1. U$_{2}$NBiTe$_{2}$ (P$\bar{4}$m2): rVV10 D(E) averaged from about 0.2 eV below to about 0.2 eV above E$_{F}$ 1.623 states/eV per atom, spin polarization near the Fermi level 83.10 %, highest spin moment of any atom 2.349 Bohr magnetons
2. delta-TaN (Fm$\bar{3}$m): LDA D(E) averaged from about 0.2 eV below to about 0.2 eV above E$_{F}$ 0.403 states/eV per atom
3. SrPtCuZn (R3m): LDA D(E) averaged from about 0.2 eV below to about 0.2 eV above E$_{F}$ 0.372 states/eV per atom, average v$_{F}$ 6.211 10⁵ m/s
4. FePdNi (P$\bar{6}$m2): mBEEF D(E) averaged from about 0.2 eV below to about 0.2 eV above E$_{F}$ 0.782 states/eV per atom, average v$_{F}$ 3.571 10⁵ m/s, spin polarization near the Fermi level -68.16 %, highest spin moment of any atom 3.126 Bohr magnetons, structural energy difference relative to the C2/m form 68.06 meV atom⁻¹
5. V4InAlC2 (P-6m2): WC D(E) averaged from about 0.2 eV below to about 0.2 eV above E$_{F}$ 0.615 states/eV per atom
6. HfPt$_{3}$ (Pm$\bar{3}$m), cell parameters taken from CrPt$_{3}$: rev-vdW-DF2 D(E) averaged from about 0.2 eV below to about 0.2 eV above E$_{F}$ 0.076 states/eV per atom, VRH shear modulus G 164.7 GPa, E$_{VRH}$ 431.4 GPa, elastic tensor component C$_{11}$ 542.1 GPa, elastic tensor component C$_{12}$ 295.8 GPa, elastic tensor component C$_{44}$ 200.0 GPa
7. Ag$_{2}$Cu$_{2}$Al (Imm2): LDA D(E) averaged from about 0.2 eV below to about 0.2 eV above E$_{F}$ 0.268 states/eV per atom
8. MgAu$_{2}$CoC (P4/mmm): MS2 D(E) averaged from about 0.2 eV below to about 0.2 eV above E$_{F}$ 0.359 states/eV per atom, spin polarization near the Fermi level -47.99 %, highest spin moment of any atom 1.518 Bohr magnetons
9. Sc$_{2}$OsCu (P4/mmm): OFR2 D(E) averaged from about 0.2 eV below to about 0.2 eV above E$_{F}$ 0.595 states/eV per atom, average v$_{F}$ 4.459 10⁵ m/s
10. AlAuB$_{4}$ (P6/mmm): mBEEF D(E) averaged from about 0.2 eV below to about 0.2 eV above E$_{F}$ 0.125 states/eV per atom
11. ZrSnSe2Te2 (P2/m): LDA D(E) averaged from about 0.2 eV below to about 0.2 eV above E$_{F}$ 0.383 states/eV per atom
12. Ni5GaP (P4/mmm): AM05 D(E) averaged from about 0.2 eV below to about 0.2 eV above E$_{F}$ 0.183 states/eV per atom
13. UAuSb$_{2}$ (P4/nmm): HSE06 (remark: not the ground state) D(E) averaged from about 0.2 eV below to about 0.2 eV above E$_{F}$ 0.305 states/eV per atom, spin polarization near the Fermi level 36.15 %, highest spin moment of any atom 2.688 Bohr magnetons
14. Eu$_{2}$Zn$_{7}$Al (P$\bar{4}$m2), uniaxially strained by -1% along [110]: r2SCAN (remark: doubtful) D(E) averaged from about 0.2 eV below to about 0.2 eV above E$_{F}$ 0.916 states/eV per atom, spin polarization near the Fermi level 45.77 %
15. ReCo$_{3}$ (P6$_{3}$/mmc), cell parameters taken from ReIr$_{3}$: MS1 (remark: doubtful) D(E) averaged from about 0.2 eV below to about 0.2 eV above E$_{F}$ 0.754 states/eV per atom
16. Ta$_{5}$Cr$_{2}$ (R$\bar{3}$m), cell parameters taken from Ta$_{5}$Mo$_{2}$: r2SCAN D(E) averaged from about 0.2 eV below to about 0.2 eV above E$_{F}$ 1.065 states/eV per atom
17. CdPt5Pd2 (I4/mmm): PBEsol D(E) averaged from about 0.2 eV below to about 0.2 eV above E$_{F}$ 1.190 states/eV per atom
18. Ta$_{2}$Al (I4/mmm): rSCAN D(E) averaged from about 0.2 eV below to about 0.2 eV above E$_{F}$ 0.887 states/eV per atom, average v$_{F}$ 3.237 10⁵ m/s
19. MnCoP (P-62m): PBEsol D(E) averaged from about 0.2 eV below to about 0.2 eV above E$_{F}$ 0.643 states/eV per atom, spin polarization near the Fermi level -16.31 %, VRH shear modulus G 117.4 GPa, E$_{VRH}$ 298.9 GPa, elastic tensor component C$_{11}$ 374.1 GPa, elastic tensor component C$_{12}$ 151.2 GPa
20. WGe$_{2}$ (I4/mmm), -2.4% (110) biaxial strain: optB88-vdW D(E) averaged from about 0.2 eV below to about 0.2 eV above E$_{F}$ 0.285 states/eV per atom, average v$_{F}$ 4.363 10⁵ m/s, E(ε) − E(0) 22.49 meV atom⁻¹, average in-plane stress (tensile positive) -10.22 GPa
21. Ga$_{3}$AsTe$_{3}$ (R3m), at a pressure of 1.5 GPa: BEEF-vdW (remark: doubtful: it relaxed to a cell whose proportions differ from the given one's by over 8%) D(E) averaged from about 0.2 eV below to about 0.2 eV above E$_{F}$ 0.087 states/eV per atom
22. Ti3Au2In (P4/mmm), at 8 GPa: r²SCAN-L D(E) averaged from about 0.2 eV below to about 0.2 eV above E$_{F}$ 0.773 states/eV per atom, spin polarization near the Fermi level 6.77 %
23. Fe$_{5}$Pt$_{2}$PdNi$_{2}$ (P4/mmm), -2.4% (100) biaxial strain: r2SCAN D(E) averaged from about 0.2 eV below to about 0.2 eV above E$_{F}$ 0.622 states/eV per atom, spin polarization near the Fermi level -57.04 %, highest spin moment of any atom 3.084 Bohr magnetons
24. Sr$_{2}$Pd$_{4}$As$_{3}$Bi (P$\bar{4}$m2): r2SCAN D(E) averaged from about 0.2 eV below to about 0.2 eV above E$_{F}$ 0.493 states/eV per atom
25. SrCaPd$_{2}$Sn$_{4}$Si$_{2}$ (C2), cell parameters taken from SrCaPd$_{2}$Ga$_{4}$Si$_{2}$: r2SCAN D(E) averaged from about 0.2 eV below to about 0.2 eV above E$_{F}$ 0.356 states/eV per atom
26. Ti$_{3}$Cr$_{2}$C$_{2}$N$_{3}$ (I4mm), at a pressure of 12 GPa: r2SCAN D(E) averaged from about 0.2 eV below to about 0.2 eV above E$_{F}$ 0.252 states/eV per atom, spin polarization near the Fermi level 12.51 %, highest spin moment of any atom 2.722 Bohr magnetons
27. eta-AuSn$_{4}$ (Ccce): PBEsol+D3(BJ) D(E) averaged from about 0.2 eV below to about 0.2 eV above E$_{F}$ 0.448 states/eV per atom
28. Ag$_{3}$Au$_{3}$O$_{4}$ (R$\bar{3}$m), uniaxially strained by +2.4% along [0001]: PBEsol D(E) averaged from about 0.2 eV below to about 0.2 eV above E$_{F}$ 0.709 states/eV per atom, E(ε) − E(0) 1.422 meV atom⁻¹, uniaxial stress (tension positive) 1.301 GPa
29. PrMo$_{2}$Si$_{2}$C (P4/mmm), -2.25% (001) biaxial strain: HSE06 D(E) averaged from about 0.2 eV below to about 0.2 eV above E$_{F}$ 0.318 states/eV per atom
30. VCu2 (Immm): BEEF-vdW D(E) averaged from about 0.2 eV below to about 0.2 eV above E$_{F}$ 0.797 states/eV per atom, average v$_{F}$ 2.532 10⁵ m/s
31. MnPtCu$_{2}$ (P4/mmm), at a pressure of 2.5 GPa: mTASK D(E) averaged from about 0.2 eV below to about 0.2 eV above E$_{F}$ 0.181 states/eV per atom, average v$_{F}$ 8.697 10⁵ m/s, spin polarization near the Fermi level -5.36 %, highest spin moment of any atom 4.308 Bohr magnetons
32. WHf$_{2}$SSe$_{5}$ (Cm), cell parameters taken from VHf$_{2}$SSe$_{5}$: r²SCAN+D3(BJ) D(E) averaged from about 0.2 eV below to about 0.2 eV above E$_{F}$ 0.502 states/eV per atom